r²SCAN+rVV10 predicts that a surface O atom (bonded to Si, and to Mo of the adsorbate; 0.2 Å below the adsorbate-free surface's top heavy atom) beside the adsorbed product of the step O-Mo(NtBu)2(NMe2)* + H2O → O-Mo(NtBu)(NHtBu)(NMe2)(OH)* (earlier: Mo(NtBu)2(NMe2)2 binds at O-H and loses NMe2 as HNMe2) on α-cristobalite SiO2(101) with 4.9 single silanols per nm² (coverage 0.61 per nm²) (remark: the product may have lower forms) has a r(O-Si) of 1.61 Å and an O(surface)-Mo(adsorbate) bond distance of 1.96 Å.